r²SCAN run on Ca2SeH2 in I4/mmm finished: cell volume per atom = 16.8 A^3/atom
PET-MAD-S 1.6+D3(BJ) (machine-learned potential) run on Rb2Ag2TiSe4 in C222 finished: G_VRH = 14.07 GPa, Young's modulus (Voigt–Reuss–Hill average) = 36.05 GPa, isotropic Poisson ratio (VRH) = 0.281, vL (polycrystal) = 3.060 km s⁻¹, shear sound speed (polycrystalline) = 1.689 km s⁻¹, elastic-constant Debye temperature TD = 184.4 K
HSE06 run on Be5STe4 in R3m, (10-10)-plane biaxial strain: -1% finished: unit-cell edge length c = 46.96 Å, crystal density = 4.788 g/cc, avg. NN distance rNN = 2.316 Å, distance from tellurium to the closest atom in its first coordination shell = 2.386 Å, longest Te bond length in the first coordination shell = 2.419 Å, strain perpendicular to the (10-10) plane = 0.542 %
r²SCAN run on BaSrS2O8 in R-3 finished: lowest optical-branch frequency at the BZ center (negative for an imaginary mode) = 71.03 1/cm
PBE0 run on MgPb4Se3S2 in Immm (remark: doubtful: it includes the strain energy of another functional's geometry) finished: ΔH_mix relative to MgPb4S5 (Immm) and MgPb4Se5 (Immm) = 11.27 meV per atom
r2SCAN-L run on ZrTa2SiC2 in P63mc finished: average DOS within approximately ±0.4 eV of the Fermi level = 0.365 states/eV per atom
LDA run on TiHf3B4 in Pmm2 finished: average DOS within approximately ±0.2 eV of the Fermi level = 0.611 states/eV per atom
GGA-PBEsol run on Na2La4Ta2S11O in P1, at 1.5 GPa finished: lowest optical-branch frequency at the BZ center (negative for an imaginary mode) = 42.65 1/cm, orientationally averaged electronic relative permittivity εr,∞ = 8.561, polarization-averaged long-wavelength refractive index = 2.926
GGA-PBEsol run on Cd2Be2S3Se in Pmm2 (remark: without LO-TO splitting) finished: highest optical phonon frequency at Γ = 556 1/cm
rVV10 run on Nb3VS10 in Pm finished: lowest optical-branch frequency at the BZ center (negative for an imaginary mode) = -34.25 1/cm
GGA-PBEsol run on Ca3CoC4 in C2/m, (100)-plane biaxial strain: -0.5% finished: cell volume per atom = 14.8 A^3/atom
optB88-vdW run on Sr6Ag3AlSn2 in C2 finished: calculated band gap = 0.00 eV
r²SCAN run on AuSbO2 in P2_1/m finished: static dielectric constant κ = 22.6
HSE06 run on L12 Ni3Sn in Pm-3m (remark: without LO-TO splitting) finished: highest optical phonon frequency at Γ = 257 1/cm
GGA-PBEsol run on Zr2GaN in R-3m (remark: without LO-TO splitting) finished: highest optical phonon frequency at Γ = 525 1/cm
rVV10 run on Mo3Se4TeS in Cm finished: cell volume per atom = 22.3 A^3/atom
LDA run on Zr2VMoGa2 in P-4m2 finished: average DOS within approximately ±0.2 eV of the Fermi level = 0.644 states/eV per atom
PBEsol+SOC run on Sc2TiS4 in Cmmm finished: average DOS within approximately ±0.2 eV of the Fermi level = 0.613 states/eV per atom
OFR2 run on ReMn2Ga in Fm-3m finished: average DOS within approximately ±0.2 eV of the Fermi level = 0.618 states/eV per atom, average vF = 2.614 10⁵ m/s
r²SCAN run on Sr6SeSTe4 in C2/m (remark: without LO-TO splitting) finished: highest optical phonon frequency at Γ = 194 1/cm
HSE06 run on hcp hafnium in P6_3/mmc, (10-10)-plane biaxial strain: -1% finished: average DOS within approximately ±0.2 eV of the Fermi level = 0.498 states/eV per atom, average vF = 5.539 10⁵ m/s, energy difference ΔE with respect to the unstrained lattice = 2.813 meV per atom, mean in-plane stress σ∥ (positive = tensile) = -1.994 GPa
HSE06 run on TiW3 in Immm finished: average DOS within approximately ±0.2 eV of the Fermi level = 0.566 states/eV per atom, average vF = 5.233 10⁵ m/s
GGA-PBEsol run on BaSrSnTe3 in C2/m finished: formation energy from the elements = -1.23 eV per atom
WC run on MgZn2S2Se in P3m1 finished: conduction-band effective mass = 0.15 m_e
LDA run on CsCl-type TiCo, sheared by +2.25% between the [001] and [110] axes finished: average DOS within approximately ±0.2 eV of the Fermi level = 1.327 states/eV per atom, average vF = 3.244 10⁵ m/s, maximum local spin moment = 0.000 μB
WC run on lanthanum arsenate in I4_1/amd finished: calculated band gap = 4.24 eV
LDA run on HgZn4Te4S in I-4 (remark: without LO-TO splitting) finished: highest optical phonon frequency at Γ = 297 1/cm
vdW-DF3-opt2 run on BSe in P-3m1 (remark: doubtful: it includes the strain energy of another functional's geometry) finished: formation energy from the elements = -0.18 eV per atom
HSE06 run on HfCu2 in P6/mmm, (0001)-plane biaxial strain: +0.75% finished: average DOS within approximately ±0.2 eV of the Fermi level = 0.373 states/eV per atom, average vF = 5.606 10⁵ m/s, mean in-plane stress σ∥ (positive = tensile) = 2.141 GPa
r²SCAN run on BaIn2S2Se2 in Cccm finished: conduction-band effective mass = 0.28 m_e
r²SCAN run on Al3PAsSb in C222, -3% strain applied along the [010] axis finished: longest Sb bond length in the first coordination shell = 2.613 Å, average strain perpendicular to the loading direction = 1.009 %
GGA-PBEsol run on BeAg2TiS4 in I-42m, -1% uniaxial strain along [100] finished: calculated band gap = 0.88 eV